formula  system  functional  remark  result
clausthalite (PbSe)  Al-for-Pb substitution  r2SCAN+rVV10  -  Bader charge on Al for defect charge state q = +1 2.22 e
F-terminated α-Al₂O₃(0001) (10.2 F/nm²)  top Al atom (originally bonded to 3 F and 3 O) carrying 2 OH (the surface has 2 F fewer), restructured surface, 1.37 nm² supercell  r2SCAN+rVV10  the surface has many rebuilt forms, and lower ones may exist  Bader charge on Al 2.61 e; overall QTAIM (Bader) charge of the ligands -1.70 e; distance the Al atom is displaced outwards 0.05 Å; minimum bond length of the Al atom to the surface 1.74 Å; number of remaining Al–surface bonds 4
α-AlF3(11-20)  top Al atom (originally bonded to 5 F) carrying 2 HCOO (the surface has 2 F fewer), 1.39 nm² cell  r2SCAN+rVV10  -  Bader charge on Al 2.65 e; overall QTAIM (Bader) charge of the ligands -1.71 e; distance the Al atom is displaced outwards 0.09 Å; minimum bond length of the Al atom to the surface 1.82 Å; number of remaining Al–surface bonds 4